Computed values

Task: estimate the PBEsol ΔSCF on r2SCAN+rVV10 geometries result for a surface Hf atom (bonded to 6 O, and to N of the adsorbate; 1.8 Å below the adsorbate-free surface's top heavy atom) beside intact adsorbed NMe3 on monoclinic HfO2(-111) hydroxylated to 2.3 bridged and 2.3 terminal OH groups/nm² (adsorption density 0.76 nm⁻²) (remark: its lab check passed, but had no case like this; less sure for a transition metal in a compound).
Answer: Hf 4f7/2 CLS relative to the substrate component -0.13 eV